Computed values

a-Si₃N₄ with 4.3 NH₂/nm² and 4.3 NH/nm², reaction N-[C4H8O]* + Ru(EtCp)(dmpd) → N-Ru(EtCp)* + [C4H8O]dmpd* (Ru(EtCp)(dmpd) = (2,4-dimethylpentadienyl)(ethylcyclopentadienyl)ruthenium) at a full inhibitor layer of butanal (bound by butanal → C4H8O*; 0.9 per nm²), slab cell with a surface area of 1.16 nm² by HSE06-D3(BJ)//r2SCAN+rVV10 (remark: not checked against measurements; from a constrained structure, not a true saddle; its edge-sharing tetrahedra may be unusually reactive; one patch of a glass that a learned potential made; the slab has a lower form) => transition-state energy relative to the separated reactants 5.71 eV
the gas-phase dissociation Si(SiMe3)F3 → Si(SiMe3)F2 + F by ωB97M-V//ωB97X-D3(BJ) (remark: not checked against measurements) => bond dissociation energy D_0 6.84 eV
wolfram (W) [Im3̄m], W on an interstitial site at the 1/2⟨111⟩ dislocation of screw character, 1/2⟨111⟩ dislocation, line along ⟨111⟩, one defect every 8.2 Å along the dislocation by PBEsol => distance of the lowest-energy site from the dislocation core centre 1.4 Å, excess Voronoi cell volume at its preferred segregation site in the solute-free core 2.8 %
CH₃CH₂CH₂CH on the Al-terminated (001) surface of θ-phase CuAl₂ by RPBE//rev-vdW-DF2 (remark: the same calculation in rev-vdW-DF2 missed its lab check) => reaction energy of formation from gaseous CH₄ and gaseous H₂ 3.17 eV
antiparallel bilayer van der Waals heterostructure of HfS₂ on ZrS₂ switching from the AbC AcB to the AbC BaC state by sliding, sites labeled bottom to top, uppercase for anions and lowercase for cations, strained to the same lattice parameter by LDA (remark: not checked against measurements) => peak interlayer shear stress (out of AbC AcB stacking) 260 MPa
glassy InGaZnO₄, Ga atom (bonded to 4 O; 3.35 Å from the defect) at an O vacancy holding one H (charge -1; as H on metal; the missing O was bonded to 2 In and 1 Zn; nearest metals In at 1.9 Å, Zn at 2.2 Å, In at 2.2 Å, Ga at 3.3 Å and Ga at 3.6 Å) by HSE06 on r2SCAN geometries (remark: such values missed their lab check; a learned potential made the glass; it may ionize in a larger cell; metals trap two of the electrons, and in HSE06 such forms are almost never as stable as charge +1; includes a lasting rearrangement of the glass) => C_Q (e²qQ/h) of ⁷¹Ga -11.8 MHz
Ti₆Ge₅ [Ibam], r2SCAN-relaxed structure, c < a < b by r2SCAN+SOC + Boltzmann transport with a constant mean free path (remark: not checked against measurements) => transverse orbital magnetoresistance Δρ/ρ at Bλ = 100 T nm (averaged over three axes) 4.6 %, transverse orbital magnetoresistance Δρ/ρ at Bλ = 1000 T nm (averaged over three axes) 96 %, longitudinal Lorentz-force magnetoresistance Δρ/ρ_0 (three-axis mean, B × mean free path = 100 T nm) 2.0 %, longitudinal Lorentz-force magnetoresistance Δρ/ρ_0 (three-axis mean, B × mean free path = 1000 T nm) 30 %
molybdenum (Mo) [Im3̄m], Bᵢ diffusion, path: the lowest for long-range travel by PBEsol (remark: this method missed its lab check) => activation volume for migration (positive when the barrier increases with pressure) 0.5 Å3, strain derivative of the migration barrier for biaxial strain in the (110) plane (tensile positive), minimum over orientations -64 meV/%, biaxial strain sensitivity of the activation energy for migration, (110) plane, tension positive, signed maximum over orientations 100 meV/%, lower limit over orientations of the slope of hopping barrier versus tensile strain, uniaxial loading along [100] -76 meV/%, highest change in migration barrier per unit tensile strain over all orientations, uniaxial stress along [100] 140 meV/%
gaseous ZnMe(PH3), name: methyl(phosphine)zinc by ωB97M-V//ωB97X-D3(BJ) (remark: not checked against measurements) => adiabatic ionisation energy 5.27 eV
SH on Se's site in free-standing monolayer 2H-MoSe2 by HSE06 (remark: a lower bound, as the guest's own compounds aren't counted; not checked against measurements) => formation energy when neutral (Mo-rich, with S from α-S and H from H2 gas) -0.12 eV, formation energy when neutral (Se-rich, with S from α-S and H from H2 gas) 1.04 eV
amorphous In-Ga-Zn oxide (In:Ga:Zn = 5:1:3), In atom (neighbours O at 2.13, 2.13, 2.17, 2.23, 2.30 and 2.51 Å; nearest metal In at 3.16 Å; 5.2 Å from the defect) at an O vacancy (charge +1; the missing O was bonded to 4 In; nearest metals In at 2.0 Å, In at 2.4 Å, In at 2.6 Å, In at 2.6 Å and Zn at 3.3 Å) by r2SCAN (remark: a learned potential made the glass; it may ionize in a larger cell) => l = 0 component of the spin population in the atom's PAW augmentation sphere 0.004 electrons, on-site p spin magnetisation within the PAW radius 0.001 electrons, on-site d spin population (PAW sphere) 0.000 electrons
an O vacancy in amorphous In-Ga-Zn oxide (In:Ga:Zn = 3:1:1), 168-atom sample no. 3 by HISS + transition-state theory with r2SCAN prefactors (remark: a learned potential made the glass; not checked against measurements; the highest saddle's energy is only estimated) => log D (base 10, D in cm²/s) for the +2 charge state at 100 °C -22.0, log D (base 10, D in cm²/s) for the +2 charge state at 200 °C -17.3, log D (base 10, D in cm²/s) for the +2 charge state at 300 °C -14.3, log D (base 10, D in cm²/s) for the +2 charge state at 400 °C -12.3
the reaction CH3CH2OH* → CH3CHOH* + H* on Ir(111) precovered with 11.6 F per nm², 1.03 nm² cell by harmonic transition-state theory on RPBE//rev-vdW-DF2 => log10 k_f(200 °C) in s⁻¹ 6.3, log10 k_f(300 °C) in s⁻¹ 7.5, log10 k_f(400 °C) in s⁻¹ 8.3, log₁₀(k_−1/s⁻¹), reverse step, per site with θ = 1 for each reacting adsorbate, T = 300 °C 8.7
gas-phase dissociative ionization e⁻ + MoO2Cl2(NMe3) → MoO2Cl2 + NMe3⁺ + 2 e⁻ by B2GP-PLYP-D3(BJ)//ωB97X-D3(BJ) (remark: not checked against measurements) => thermochemical threshold at 0 K 8.71 eV
polar orthorhombic HfO₂ containing Si on 3.12% of cation sites and uncompensated V_O on 3.12% of O sites, zero external stress, one Hf₃₁SiO₆₂ SQS supercell, one domain, index 1 for the long axis and 3 for the polar axis, pointing along P relative to fluorite by r2SCAN (remark: not checked against measurements) => piezoelectric charge constant d33 -2.6 pm/V, piezoelectric charge constant d31 -3.3 pm/V, piezoelectric charge constant d32 -1.0 pm/V, piezoelectric charge constant d15 -2.9 pm/V, piezoelectric charge constant d24 9.6 pm/V, effective piezoelectric coefficient d33,f of a clamped film along c -3.81 pm/V
gaseous (hexafluoroacetylacetonato)(vinyltrimethylsilane)copper (Cu(hfac)(vtms)), C atom (bonded to 3 H and Si; one of 3 alike), molecule in isolation by HSE06 ΔSCF on r2SCAN+rVV10 geometries (remark: its lab check passed, but lacked some of these elements) => carbon 1s ionisation energy referred to the vacuum level and calibrated against one measured line 289.94 eV, C 1s binding energy shift relative to C bonded to 4 H in gas-phase CH₄ -0.90 eV
GaN(10-10), with one NH2 on each top Ga and one H on each top N, surface N atom (bonded to 2 H and Ga, and to Hf of the adsorbate; 0.1 Å above the adsorbate-free surface's top heavy atom) beside the adsorbed product of the step N-H* + HfCl4 → N-HfCl3* + HCl, coverage 1.01 per nm² by r2SCAN ΔSCF on r2SCAN+rVV10 geometries (remark: its lab check passed, but had no case like this; the product may have lower forms) => N 1s XPS peak position on a binding-energy scale zeroed at the adsorbate-free surface's vacuum level and calibrated with one measured line 403.00 eV, E_B(N 1s) − E_B(substrate N 1s) 1.93 eV, ΔBE_initial(N 1s) vs. substrate peak 0.65 eV, final-state relaxation term in BE(N 1s) − BE(substrate N 1s) 1.28 eV
a free-standing (100) film of 8 cation layers cut from anatase (I41/amd) TiO2, at +2% biaxial strain, bare by PBEsol on r2SCAN+rVV10 geometries (remark: not checked against measurements) => surface formation energy (mean of both faces, relative to the equally strained crystal) 0.73 J m-2, absolute difference in E_vac between the top and bottom surfaces 0.00 eV
monoclinic (P21/c) Hf0.5Zr0.5O2 with Cd on 9.38% of the cation sites and compensating vacancies on 4.69% of the O sites, stress-free, one quasi-random Zr15Hf14Cd3O61 cell by r2SCAN => mean static dielectric constant at fixed strain 19.1, minimum principal value of the static relative permittivity tensor at fixed strain 16.8, intermediate principal static dielectric constant (strain-clamped) 19.7, greatest principal value of the static relative permittivity tensor at zero strain change 20.9
reaction CH₃NCCH₂* + O* → CH₃NCCH* + OH* on the Ru(101̄1) surface by RPBE//rev-vdW-DF2 (remark: not checked against measurements) => reaction energy with each species adsorbed separately 0.40 eV
amorphous In-Ga-Zn oxide (In:Ga:Zn = 3:2:1), In atom (neighbours O at 2.02, 2.07, 2.17, 2.22, 2.35 and 2.49 Å; nearest metal In at 3.09 Å; 2.64 Å from the defect) at interstitial H (charge +1; as a hydroxyl; nearest metals Ga at 2.4 Å, In at 2.6 Å, In at 2.9 Å, In at 2.9 Å and In at 3.1 Å) by LAK ΔSCF on r2SCAN geometries (remark: not checked against measurements; a learned potential made the glass; includes a lasting rearrangement of the glass; without the cell's charged background, about 0.2 eV higher per unit of positive charge) => In 3d chemical shift in binding energy, referenced to the average of all In sites in the defect-free film 0.32 eV
SiHF(ads) → SiF(ads) + H(ads) on the Rh(211) surface by non-spin-polarized r2SCAN+rVV10//rev-vdW-DF2 (remark: the same calculation in rev-vdW-DF2 missed its lab check; these minima needn't be the lowest) => forward reaction barrier relative to the local minimum directly before the TS 0.102 eV, reverse barrier height measured from the first local minimum past the saddle point 0.482 eV
elementary step MoO₂Cl₂* → MoOCl₂* + O* on Si-terminated MoSi₂(112) (tetragonal phase) at an initial O* coverage of 7.3 nm⁻², lateral cell area: 1.24 nm² by optB88-vdW//rev-vdW-DF2 (remark: the same calculation in rev-vdW-DF2 missed its lab check on clean surfaces' barriers; the layer has a lower arrangement that the search missed; the surface itself rearranges; may include a further rebuilding of the surface; only an estimate, as no saddle converged; the clean surface's value is doubtful) => difference in gas-referenced transition-state energy between the covered and clean surfaces (covered − clean) -0.75 eV
amorphous mixed oxide of indium, gallium and zinc in the atomic proportions 1:3:2, Zn atom (bonded to 4 O; 3.06 Å from the defect) at interstitial H (charge +1; as a hydroxyl; nearest metals Zn at 2.4 Å, Ga at 2.4 Å, In at 2.7 Å, Zn at 3.1 Å and In at 3.1 Å) by HSE06 on r2SCAN geometries (remark: such values missed their lab check; a learned potential made the glass) => C_Q(⁶⁷Zn) -13.7 MHz
AsH3 adsorbed on amorphous Al2O3 with 7.2 OH per nm², coverage 0.90 per nm², intact by ωB97M-V//r2SCAN+rVV10 (remark: not checked against measurements; one small patch, and a learned potential made the glass; the surface is metastable, as it has a lower form) => E_ad (negative values indicate attraction to the surface) -0.41 eV
amorphous mixed oxide of indium, gallium and zinc in the atomic proportions 2:2:1, O atom (bonded to 1 In, 2 Ga and 1 Zn at 1.89 to 2.45 Å), defect-free quenched configuration #4 by r2SCAN (remark: such values missed their lab check; a learned potential made the glass) => C_Q (e²qQ/h) of ¹⁷O 3.67 MHz, EFG asymmetry parameter η 0.82
free-standing (010) slab of polar orthorhombic (Pca21) Hf₀.₅Zr₀.₅O₂ with 4 cation layers, c as the polar axis, Hf and Zr alternating plane by plane, 2 O removed from each face of the 27 Å² slab cell with 2 F added for each one by r2SCAN+rVV10 (remark: not checked against measurements; it may have no barrier to the lower form; only metastable; the k-mesh can miss a band edge) => E_vac − E_VBM at the surface with the higher E_vac 9.86 eV, IP (surface with the lower vacuum level) 7.76 eV, higher-vacuum-level-side electron affinity 5.41 eV, electron affinity (E_vac − E_C), lower-E_vac surface 3.32 eV, calculated band gap (counting any surface states) 4.44 eV
amorphous In-Zn mixed oxide with a molar In-to-Zn ratio of 1:3, 12 O atoms (those within 4 Å of the defect) at an O vacancy (charge +2; the missing O was bonded to 3 In and 1 Zn; nearest metals In at 2.0 Å, In at 2.2 Å, In at 2.6 Å, Zn at 2.8 Å and Zn at 2.9 Å) by r2SCAN (remark: not checked against measurements; a learned potential made the glass; includes a lasting rearrangement of the glass; without the cell's charged background, about 0.2 eV higher per unit of positive charge) => average defect-induced change in the initial-state O 1s binding energy of the same atoms 0.08 eV
wurtzite Al0.67Sc0.33N with B on 12.5% of the cation sites, stress-free, one quasi-random Al26Sc16B6N48 cell by LDA => static relative permittivity ε_r normal to c at constant strain 11.08, ε_zz (static, z ∥ c) at constant strain 17.91
one Sc atom on suspended single-layer 1H-NbS₂ with two vertically aligned S vacancies, one per face by r2SCAN+rVV10 on rev-vdW-DF2 geometries (remark: not checked against measurements; a trap on the path costs more to leave; noisy, as this method makes the sheet falsely magnetic) => activation energy for penetration of the sheet from the site where it lands 1.75 eV
Si-H bond cleavage in Si(OSiH₃)(SiH₃)₂-H (cluster model of Si native oxide) by aqueous HF₂⁻, plus 3 explicit H2O, etchant conc. 1 M, proceeding associatively by r2SCAN-D4/SMD//B3LYP-D4 (remark: this method missed its lab check) => Gibbs free energy of the reactant complex relative to the separated reactants at 25 °C 32.3 kJ mol⁻¹, Gibbs free energy of the intermediate (adduct) relative to the separated reactants at 25 °C 31.0 kJ mol⁻¹, Gibbs energy of the second transition state relative to the separated reactants (Si-F forms, Si-H breaks and H transfer, 25 °C) 52.7 kJ/mol, relative free energy of the product complex (PC) at 25 °C, with the sum of the isolated reactants set to zero -71.2 kJ mol⁻¹
gas-phase reaction ScCp2Cl → ScCp2 + Cl by a collision-limit estimate on PBE0-D3(BJ) with Lindemann falloff (remark: not checked against measurements) => decadic logarithm of the maximum rate coefficient in s⁻¹ at 300 °C in 100 Pa of N₂ -26.2